DFT results

| compound | symmetry | system | method | remark | result |
|---|---|---|---|---|---|
| Al4PAs2Sb | I-4 | - | GFN1-xTB (tight binding) | - | shear modulus (VRH average) 27.61 GPa; aggregate Young's modulus Y (VRH) 73.22 GPa; elastic tensor component C11 94.53 GPa; elastic tensor component C12 58.74 GPa; elastic tensor component C13 58.09 GPa; elastic tensor component C33 91.77 GPa |
| TiPd3 | I4/mmm | (100) surface, 3.9 Å film | DFT (LDA) | doubtful: it includes the strain energy of another functional's geometry | surface energy per unit area 2.41 J/m2 |